First-principles data

formula	space group	case	method	result
Li5Cu(PO4)2	#6	temperature: 300	HSE06 hybrid DFT	c-axis κl at T = 300 K obtained by solving the BTE at the HSE06 level 3.28 W/(m·K)
MgGaAl	Pnma	-	r²SCAN, with independent particles	film extinction coefficient at 193 nm 2.16; n_film(193 nm) 0.29
CuZn2InS4	#31	-	r2SCAN meta-GGA	incompressibility 76 GPa
Y11Ni4Al9	#65	-	r2SCAN meta-GGA	net magnetic moment μ 0.00 μB/atom
Ti5NbC3	#12	-	r2SCAN meta-GGA	mass per unit volume 5.10 g/cm3; signed distance to the hull of all other phases (positive above) 42 meV atom⁻¹; cohesive energy per atom 6.57 eV/atom; DOS at the Fermi level 0.56 per eV per atom
RaSrTi2O6	#107	-	r²SCAN+rVV10	heat of formation -3.42 eV/atom
Zn4TeSe3	#160	-	r2SCAN meta-GGA	ion-clamped dielectric constant (r²SCAN) 6.83
Ta2Be3Zn	#194	(11-20) slab	r²SCAN+rVV10	E_vac − EF 4.82 eV